DFT results

[PBEsol] tetragonal TiRu₃ [I4/mmm]: bulk modulus = 273 GPa
[r2SCAN] Cs2PdH6 [Fm-3m], on the lattice of Rb2PdH6: bulk modulus = 26 GPa